DFT results

According to HSE06, sulfur at the nitrogen position neighboring a gallium vacancy defect (SN–VGa) in GaN (charge 0, spin 1, about C1 symmetry, nucleus: Ga with 4 N at 1.93 to 1.96 Å, 1.93 Å from the atom with the most spin, the lower in isotropic coupling's size of 2 such) (remark: the isotropic part lacks core polarization) has a ⁶⁹Ga principal hyperfine coupling constant (smallest in magnitude) of -48.7 MHz, a gallium-69 hyperfine parameter along the principal axis of second-strongest coupling of -50.5 MHz and a ⁶⁹Ga A-tensor eigenvalue of largest magnitude of -51.0 MHz.